DFT results

Q: What does B3LYP-D4/C-PCM with no outer waters give for H2PO4⁻(aq) (singlet, protonated at phosphoryl O ×2; ligand, in any protonation state: phosphate)?
A: The O–H bond length for the most positively charged H is 0.972 Å and the zero-point energy (ZPE) is 95.9 kJ/mol.

Task: estimate the rev-vdW-DF2 result for ring-opening of surface-bound cyclo[CCCHCHCH] into CCHCHCHC* on the aluminum/scandium-terminated (111) facet of Al3Sc (remark: not checked against measurements).
Answer: reaction energy with each species adsorbed separately 0.82 eV

Task: estimate the transition-state theory on HSE06-D3(BJ)//r²SCAN+rVV10 result for the etch step (*Si)SiCl3 + HF(g) → *SiH + SiCl3F(g) (HF breaking the last Si-Si back bond) on (111) surface of silicon with one H atop every top-layer Si atom (1.15 nm² cell) (remark: r2SCAN+rVV10 missed its lab check on barriers).
Answer: log10 of the rate of passing over the activation barrier in s⁻¹ per available site, gas reactant at 1 Torr, 25 °C -26.8, log10 of the rate of passing over the activation barrier in s⁻¹ per available site, gas reactant at 1 Torr, 250 °C -14.1, log10 of the rate of passing over the activation barrier in s⁻¹ per available site, gas reactant at 1 Torr, 600 °C -7.2 and log10(k/s⁻¹) from the adsorbed state at 25 °C -20.4

Task: estimate the r²SCAN+rVV10 result for the reaction [C4H10O3P]H* + HfCl4 → [C4H10O3P]HfCl3* + HCl at a full inhibitor layer of butylphosphonic acid (bound by BuPO3H2 + OH* → PC4H10O3* + H2O; 4.5 per nm²) on hydroxylated monoclinic ZrO2(-111) with 4.5 bridging OH nm⁻² (1.33 nm² cell) (remark: not checked against measurements; an unconfirmed saddle; the reference layer relaxed to a lower form).
Answer: ΔE‡ relative to the separated reactants 0.13 eV and barrier height measured from the adsorbed state 1.45 eV

Task: estimate the HSE06-D3//r²SCAN+rVV10 result for hexafluorobutadiene adsorbed on Si0.5Ge0.5(100)-(2×1), with one H on each dimer atom (coverage 0.82 per nm², reacted: 1 of its C on 1 Ge, 1 of its C on 1 Si, inserted into a surface bond, and in the surface 1 Ge-Si bond opened) (remark: not checked against measurements; one random arrangement of the alloy; other products may be lower).
Answer: ΔE_ads, reactive, from the gas phase (exothermic < 0) -0.87 eV

Q: What does PBEsol ΔSCF on r²SCAN+rVV10 geometries give for a surface Al atom (bonded to 5 O; 0.6 Å below the adsorbate-free surface's top heavy atom) beside reacted Ta(NMe2)5 (split into C8H24N4Ta (on Al and O) and C2H6N (on Al)) on clean α-Al2O3(0001) (coverage 0.73 per nm²) (remark: its lab check passed, but had no case like this; other products may be lower)?
A: The Al 2p3/2 core-level shift with respect to the substrate line is -0.47 eV.

Q: What does r2SCAN give for Cl at the [1-100](11-21) STGB in hcp Ru (tilt axis [1-100], boundary plane (11-21)) (substituting for Ru 3.2 Å from the boundary plane, one solute atom per 0.84 nm²) (remark: this method missed its lab check)?
A: The solute segregation energy, referenced to a substitutional site in bulk Ru (negative values favour segregation) is -0.16 eV.

Task: estimate the HSE06 result for O-vacancy defect in a-In-Ga-Zn-O of metal composition In:Ga:Zn = 4:1:1 (atomic) (mean over 3 sites with 2 In + 1 Ga around the O site) (remark: a learned potential made the glass; probably too shallow; leaves out levels buried in the valence band; some of its traps are shallow in r2SCAN, and may ionise in a larger cell).
Answer: filled Kohn-Sham defect level relative to the conduction band minimum, charge 0 -1.13 eV

Task: estimate the HSE06 + Boltzmann transport with a constant mean free path result for La4 Rh3 [I-43d, no. 220] (r2SCAN structure) (remark: the same calculation in r2SCAN missed its lab check).
Answer: ordinary RH at 295 K (low-field limit, negative if electron-like) -1.60 ×10⁻¹⁰ m³/C

Q: What does ωB97M(2)//PBE0-D3(BJ) give for the gas-phase reaction HfEt4 + H2O → HfEt3(OH) + C2H6 (remark: not checked against measurements)?
A: The 298 K reaction enthalpy is -199.1 kJ/mol.

Q: What does ωB97X-D3(BJ) give for gaseous SiH3CH2SiH2Me⁺ (doublet, cation of: 1,3-disilabutane)?
A: The Hirshfeld group charge of CH3 is 0.10 e, the Hirshfeld group charge of SiH2 is 0.39 e, the Hirshfeld group charge of CH2 is 0.11 e, the Hirshfeld group charge of SiH3 is 0.39 e, the Hirshfeld spin population of the CH3 fragment is 0.15 and the Hirshfeld spin population of the SiH2 fragment is 0.12.

Q: What does PBEsol give for manganese at the coincidence-lattice interface between the (001) faces of Cu and TiN (one solute atom per 0.83 nm², matched at 13:9 surface cells, rotated by 33.7°, TiN strained by 1.5% and 1.5%) (remark: the same calculation in r2SCAN missed its lab check; an idealized interface, with no sites tried inside the TiN)?
A: The Rice-Wang change in work of separation per solute atom, solute on the TiN fracture surface (negative if embrittling) is 2.75 eV.

Q: What does r²SCAN ΔSCF on r²SCAN+rVV10 geometries give for a C atom (bonded to 3 H and In; C-In 2.22 Å) of intact adsorbed InMe3 on Mo(110), with half a layer of O in threefold hollows (2×1) (coverage 0.89 per nm²) (remark: its lab check passed, but had no case like this; at best metastable, as a reacted form is lower)?
A: The binding energy of the C 1s photoemission line (zero at the Fermi level, calibrated using one measured line) is 282.68 eV.

Q: What does TASK on r²SCAN geometries give for rhombohedral InGaZnO4 (R3m) with Sn substituting for 25% of the Zn (3.1×10²¹ dopants per cm³) (crystal with Ga and Zn in separate layers, periodic array of neutral dopants, at the undoped r2SCAN lattice, no spin-orbit coupling) (remark: not checked against measurements)?
A: The shift caused by doping in the lowest of the levels split from the top of the valence band is -0.761 eV, the lowest-sublevel spectral weight of the split valence band edge Ev is 8 %, the Ev(doped) − Ev(undoped) for the second-lowest sublevel of the split edge is -0.390 eV and the SW of the 2nd-lowest VBM sublevel is 77 %.

Task: estimate the HSE06-D3(BJ)//r²SCAN+rVV10 result for the reaction O-H* + Sn(NMe2)4 → O-Sn(NMe2)3* + HNMe2 (first ligand exchange) on hydroxylated rutile SnO2(110), with 4.7 terminal OH and 4.7 bridging OH per nm² (1.29 nm² cell) (remark: r2SCAN+rVV10 missed its lab check on barriers; a barrierless path may exist; sensitive to the slab's thickness).
Answer: ΔE‡ (from the adsorbed state) 0.11 eV and ΔETS with reactants at infinite separation as reference -1.02 eV

Q: What does PBE0-D3(BJ) give for the gas-phase reaction MgCp2 + HF → MgCpF + CpH (remark: not checked against measurements)?
A: The 298 K reaction enthalpy is -18.6 kJ/mol and the molar reaction entropy Δ_rS_m at 298 K and 1 bar is 33 J/(mol K).